Ga4Al2N5P (Cm, No. 8), neutral Ga vacancy (VGa) (site 3 of 4), supercell size: 36 atoms by r²SCAN → average outward movement of the atoms coordinating the defect site 0.040 Å, maximum host-atom displacement Δr_max 0.630 Å
Hf2PdNiSi4 (Pm, No. 6), neutral antisite Ni on the Pd sublattice (NiPd), supercell size: 32 atoms by r²SCAN → average outward movement of the atoms coordinating the defect site -0.098 Å, maximum host-atom displacement Δr_max 0.140 Å
In5AlSb6 (P3m1, No. 156), neutral Sb vacancy (VSb) (site 2 of 6), supercell size: 36 atoms by r²SCAN → average outward movement of the atoms coordinating the defect site -0.507 Å, maximum host-atom displacement Δr_max 0.822 Å
Ge7S2Se3Te2 (Cm, No. 8), neutral S vacancy (VS) (site 2 of 2), supercell size: 42 atoms by r²SCAN → average outward movement of the atoms coordinating the defect site -1.108 Å, maximum host-atom displacement Δr_max 3.086 Å
Ti3Se5 (P-1, No. 2), neutral Ti vacancy (VTi) (site 3 of 4), supercell size: 32 atoms by r²SCAN → average outward movement of the atoms coordinating the defect site -0.008 Å, maximum host-atom displacement Δr_max 0.237 Å
ordered CoGe0.625Si0.375 (R3, No. 146), neutral antisite Co on the Ge sublattice (CoGe) (site 3 of 3), supercell size: 32 atoms by r²SCAN → average outward movement of the atoms coordinating the defect site -0.021 Å, maximum host-atom displacement Δr_max 0.156 Å
Ba3SrMg8 (R3m), neutral Sr vacancy, 48-atom cell by GGA-PBEsol → average outward movement of the atoms coordinating the defect site -0.003 Å, maximum host-atom displacement Δr_max 0.240 Å
TiPt2SSe5 (P3m1), neutral Pt vacancy (next to 6 Se), 36-atom cell by r²SCAN+D3(BJ) → average outward movement of the atoms coordinating the defect site -0.149 Å, maximum host-atom displacement Δr_max 0.705 Å